According to r²SCAN, Cu3Pt9B5 (P-62m) has a ρ of 15.89 g/cm^3, an energy above the lowest-energy combination of other phases of 10 meV atom⁻¹, a cohesive energy of 5.76 eV/atom and a DOS at the Fermi level of 0.20 per eV per atom.
According to r²SCAN, Ba5Rh2 (C2/c) has a ρ of 5.41 g/cm^3, an energy above the lowest-energy combination of other phases of 49 meV atom⁻¹, a cohesive energy of 3.18 eV/atom and a DOS at the Fermi level of 0.68 per eV per atom.